Within r2SCAN + T-matrix and Boltzmann transport, Na at an interstitial site in AlN (charge state +1, free-carrier scattering neglected, defect concentration 1 × 10²⁰ cm⁻³, directionally averaged) (remark: this method missed its lab check on dopants that give free carriers; the defect's scattering is probably a little low) is found to have a phonon thermal conductivity at room temperature including only the defect's force-constant perturbation and not its mass of 230 W m-1 K-1.

Within RPBE//rev-vdW-DF2, cyclo[C(CHCH₃)CHCHCHCH]* on Rh(211) (remark: the same calculation in rev-vdW-DF2 missed its lab check on binding energies) is found to have a harmonic free energy of adsorption at 10 Pa and 200 °C of -0.34 eV, a harmonic free energy of adsorption at 10 Pa and 300 °C of -0.04 eV and a harmonic free energy of adsorption at 10 Pa and 400 °C of 0.26 eV.

Within RPBE, P at the (101̄3)[12̄10] symmetric tilt grain boundary of hcp Ru (A = 0.67 nm² per solute) (remark: the same calculation in r2SCAN missed its lab check) is found to have an E_seg at the most favorable segregation site, relative to a substitutional site in bulk Ru (negative if bound) of -1.03 eV.

Within CCSD(T)//ωB97X-D3(BJ), dissociative electron attachment to gas-phase TiOI yielding O⁻ and TiI (remark: not checked against measurements; some of this molecule's thresholds have a large triples correction) is found to have a 0 K thermochemical threshold energy of 5.94 eV.

interstitial C at the Σ5 (310)[001] symmetric tilt grain boundary in CsCl-type RuAl (one solute atom per 0.84 nm²) was studied in DFT-PBEsol (remark: not checked against measurements), where its Rice-Wang change in work of separation per solute atom, solute at its most stable site on either fracture surface (negative if embrittling) equals -0.72 eV.

A gain peak (mostly the umbrella of CH3 bonded to Si) in the infrared difference spectrum (after less before, reacting groups only, field normal to the surface, 20 cm-1 line width) of the step SiMe3Cl → SiMe3* + Cl* on pristine Si(100) in the p(2×2) asymmetric-dimer structure (supercell cross-section 1.2 nm²) was studied in r2SCAN+rVV10 (remark: the product may have lower forms), where its band position (harmonic approximation) equals 1249 cm-1.

the reaction Al(N(CH3)2)Cl* → Al(N(CH3)2)* + Cl* on Al-terminated γ-TiAl(110) was studied in harmonic transition-state theory on optB88-vdW//rev-vdW-DF2 (remark: the same calculation in rev-vdW-DF2 missed its lab check on barriers), where its log10 of the rate constant of the forward reaction in s⁻¹ at 200 °C equals 3.9, its log10 of the rate constant of the forward reaction in s⁻¹ at 300 °C equals 5.4, its log10 of the rate constant of the forward reaction in s⁻¹ at 400 °C equals 6.5 and its log10 of the reverse rate coefficient in s⁻¹ per surface site at 300 °C, for unit coverages of the reacting species equals 12.7.

Within PBEsol ΔSCF on r2SCAN+rVV10 geometries, a C atom (bonded to 3 H and C; one of 6 alike) of gaseous tris(diethylamido)aluminium (Al(NEt2)3) (molecule in vacuo) (remark: its lab check passed, but lacked some of these elements) is found to have a C 1s binding energy (referenced to the vacuum level, calibrated to one measured line) of 290.12 eV and a C 1s XPS peak shift in binding energy, referenced to C with 4 bonded H neighbours in CH₄ vapour of -0.72 eV.

Within HSE06 on r2SCAN+rVV10 geometries, the polar Pca2₁ phase of HfO₂ with 12.5 cat.% B and compensating vacancies on 3.12% of O sites (zero pressure, single Hf₂₈B₄O₆₂ SQS realization, lowest switching path found with all atoms free to move independently, 32 f.u.) (remark: the saddle is unconfirmed) is found to have a computed electronic band gap (at the transition state) of 5.6 eV.

A Xe atom (bonded to Hf of the surface) of reacted XeF2 (split into Xe (on Hf) and 2 × F (on Hf)) on hydroxylated monoclinic HfO2(-111), with 2.3 terminal OH and 2.3 bridging OH per nm² (coverage 0.76 per nm²) was studied in PBEsol ΔSCF on r2SCAN+rVV10 geometries (remark: not checked against measurements; other products may be lower), where its Xe 3d5/2 XPS peak shift in binding energy, referenced to Xe with 2 bonded F neighbours in XeF₂ vapour equals -3.86 eV.

Bᵢ diffusion in TaN in P6̄m2, hexagonal (at rest B takes a site of N and pushes that atom out, in the fastest direction, within the (001) plane, under 1 bar each of B2H6 and H2, as if the solution stayed dilute and no compound formed) was studied in r2SCAN + harmonic transition-state theory (remark: not checked against measurements; reaching this path from the most stable site may cost more), where its log10 permeability in atoms/(m·s) at 100 °C equals -54.6, its log10 permeability in atoms/(m·s) at 400 °C equals -18.0 and its log10 permeability in atoms/(m·s) at 800 °C equals -0.9.

A gain peak (mostly the antisymmetric Si-O stretch of O bonded to two Si) in the infrared difference spectrum (after less before, reacting groups only, field normal to the surface, 20 cm-1 line width) of the step O-H* + SiMe3Cl → O-SiMe3* + HCl on a-SiO₂ surface at a coverage of 4.1 OH/nm² (supercell cross-section 1.5 nm²) was studied in r2SCAN+rVV10 (remark: not checked against measurements; one small patch, and a learned potential made the glass; the product may have lower forms), where its integrated absorption intensity A gained per cell, as for one IR line of equal height equals 230 km/mol.

Within DFT-r2SCAN, an O atom (bonded to 2 In and 1 Ga; 3.75 Å from the defect) at interstitial H (charge +1; as a hydroxyl; nearest metals In at 2.6 Å, Zn at 2.6 Å, In at 2.7 Å, In at 2.8 Å and Ga at 3.2 Å) in amorphous multicomponent oxide with In, Ga and Zn cations in a mole ratio of 4:1:1 (remark: such values missed their lab check; a learned potential made the glass) is found to have an oxygen-17 quadrupolar coupling C_Q of 5.96 MHz and a quadrupolar asymmetry parameter ηQ of 0.22.

the gas-phase dissociative electron attachment e⁻ + SiMe(OMe)3 → SiMe(OMe)2⁻ + OCH3 was studied in r2SCAN-D4//ωB97X-D3(BJ) (remark: not checked against measurements), where its 0 K thermochemical threshold energy equals 3.95 eV.

Si on Hf's site in free-standing monolayer 1T-HfS2 was studied in r2SCAN+rVV10 (remark: such values missed their lab check), where its (0/1−) acceptor level above the valence band equals 1.52 eV, its (0/1−) acceptor level below the conduction band equals 0.10 eV, its ε(0/-1) vs. vacuum equals -5.19 eV, its (1−/2−) double acceptor level above the valence band equals 1.97 eV, its (1−/2−) double acceptor level below the conduction band equals -0.35 eV and its ε(-1/-2) vs. vacuum equals -4.74 eV.

Within transition-state theory on HSE06-D3(BJ)//r2SCAN+rVV10, the reaction C6H6O3P* + H* → PhPO3H2 at a full inhibitor layer of phenylphosphonic acid (bound by PhPO3H2 + OH* → PC6H6O3* + H2O; 3.6 per nm²) on amorphous Al2O3 with 7.2 OH per nm² (1.11 nm² cell) (remark: r2SCAN+rVV10 missed its lab check on layers' densities and losses; one patch of a glass that a learned potential made; the saddle may be that of another motion; the slab has a lower form; with estimated vibrations) is found to have a log10 k_fwd (k_fwd in s⁻¹) at 250 °C of -2.3.